Computed values

Task: estimate the LAK result for Pt (space group No. 225).
Answer: elastic constant C44 28.90 GPa, VRH Poisson's ratio 0.436, polycrystalline longitudinal elastic wave velocity v_l 3.498 km/s, v_t (polycrystal) 1.178 km/s and Θ_D (elastic) 158.2 K
Experimentally, it has a C44 of 77 GPa (fcc), a Poisson's ratio of 0.39 (fcc, 293 K), a longitudinal speed of sound of 4.15 km/s, a transverse speed of sound of 1730 m/s (293 K) and a Debye temperature of 225 K (fcc, 298 K).

Task: estimate the PET-OMAD-S (machine-learned potential) result for Sn2SbBr (space group No. 187).
Answer: elastic constant C44 15.98 GPa, VRH Poisson's ratio 0.375, polycrystalline longitudinal elastic wave velocity v_l 2.907 km/s, v_t (polycrystal) 1.302 km/s and Θ_D (elastic) 139.4 K

Task: estimate the DFT-LDA result for ordered HgS0.5Se0.5 (space group No. 160) (on the lattice of Cd2SSe) (remark: doubtful).
Answer: elastic constant C44 10.97 GPa, VRH Poisson's ratio 0.415, polycrystalline longitudinal elastic wave velocity v_l 3.276 km/s, v_t (polycrystal) 1.251 km/s and Θ_D (elastic) 143.2 K

Task: estimate the MACE-MPA-0 (machine-learned potential) result for Li4BaN2 (space group No. 141).
Answer: elastic constant C44 13.08 GPa, VRH Poisson's ratio 0.293, polycrystalline longitudinal elastic wave velocity v_l 4.925 km/s, v_t (polycrystal) 2.664 km/s and Θ_D (elastic) 357.5 K

Task: estimate the revPBE result for body-centered cubic K.
Answer: elastic constant C44 2.49 GPa and VRH Poisson's ratio 0.337
As measured, it has a C44 of 1.9 GPa (300 K) and a Poisson's ratio of 0.35 (bcc, polycrystal, derived from measured elastic moduli).

Task: estimate the PET-OMAD-S (machine-learned potential) result for KAu3NI (space group P3m1).
Answer: elastic constant C44 8.51 GPa

Q: What does DFT (PBEsol) give for B2NP (space group No. 156)?
A: The elastic constant C44 is 166.0 GPa.

Task: estimate the DFT (PBE) result for ordered HgSe0.5Te0.5 (space group No. 115) (remark: doubtful).
Answer: elastic constant C44 15.35 GPa, VRH Poisson's ratio 0.365, polycrystalline longitudinal elastic wave velocity v_l 2.665 km/s, v_t (polycrystal) 1.228 km/s and Θ_D (elastic) 127.0 K

Task: estimate the AM05 result for face-centered cubic Au.
Answer: elastic constant C44 38.69 GPa, VRH Poisson's ratio 0.429, polycrystalline longitudinal elastic wave velocity v_l 3.286 km/s, v_t (polycrystal) 1.159 km/s and Θ_D (elastic) 152.8 K
Experiment gives it a C44 of 42 GPa (fcc, 298 K), a Poisson's ratio of 0.44 (annealed), a longitudinal speed of sound of 3240 m/s (293 K, hard drawn), a transverse speed of sound of 1220 m/s and a Debye temperature of 165 K (fcc, 0 K, calorimetric).

Task: estimate the PET-OMat-S (machine-learned potential) result for RbSn2PCl6 (space group No. 123).
Answer: elastic constant C44 5.51 GPa

Task: estimate the SevenNet-0 (machine-learned potential) result for GaAl2BAs4 (space group No. 156).
Answer: elastic constant C44 26.91 GPa

Q: What does PET-OMat-S (machine-learned potential) give for AlVTe4 (space group No. 82)?
A: The elastic constant C44 is 9.16 GPa.